Compound  Case  Functional  Electronic energy of the octet relative to the sextet [eV]
gaseous Cr(C6H6)⁻  sextet, in loosely held pieces, anion of: (benzene)chromium  r²SCAN-D4//ωB97X-D3(BJ)  0.49